{"formula": "Mn5CuGe2", "sg": "Amm2", "case": "[010] axis strained uniaxially by -1%", "xc": "r²SCAN", "volume [Å³ per atom]": 13.9}
{"formula": "Sn3Zn2SeTe4", "sg": "R3m", "xc": "PET-MAD-S 1.6 (machine-learned potential)", "remark": "doubtful: it relaxed to a cell whose proportions differ from the given one's by over 8%", "formation energy [eV per atom]": -0.31}